Task: estimate the DFT (r2SCAN) result for LaRh2B2O in I4/mmm (+3% shear deformation between [110] and [001]).
Answer: near-Fermi-level density of states (DOS, window half-width ≈ 0.2 eV) 0.336 states/eV per atom, strain energy 3.289 meV/atom and shear stress component 2.763 GPa